{"compound": "tetragonal Y2ScZn3", "space_group": "No. 123", "method": "PET-OMAD-S (machine-learned potential)", "frequency of the lowest Γ-point optical mode (negative values denote imaginary frequencies) [cm-1]": 85.95}
{"compound": "tetragonal TaRuAl", "space_group": "No. 107", "method": "MS2", "volume [Å³/atom]": 15.1}
{"compound": "rhombohedral BeHg2Zn2Te5", "space_group": "No. 160", "method": "hybrid DFT (HSE06)", "calculated energy band gap [eV]": 1.13}
{"compound": "rhombohedral SrAgZnGa", "space_group": "No. 160", "method": "MACE-MPA-0 (machine-learned potential)", "remark": "without LO-TO splitting", "highest-frequency Γ mode without LO–TO splitting [cm-1]": 163}